compound  space group  functional  remark  formation enthalpy [eV atom⁻¹]
ordered AlP0.25As0.75  #8  DFT-LDA  doubtful: it includes the strain energy of another functional's geometry  -0.49
In4Ga2ScAlN8  #5  DFT (PBE)  -  -0.38
HfTaTe4  #10  rev-vdW-DF2  -  -0.54
AlGaN2  P-4m2  DFT (PBE)  doubtful: it includes the strain energy of another functional's geometry  -0.92